Formula	Symmetry	Theory	5d-projected local density of states at the Fermi level per eV per lanthanum atom	4f-projected local density of states at the Fermi level per eV per lanthanum atom	3d-projected local density of states at the Fermi level per eV per zinc atom	3p-projected local density of states at the Fermi level per eV per aluminum atom
La2Zn2Al	Cmmm	DFT (r2SCAN)	1.45	0.14	0.016	0.62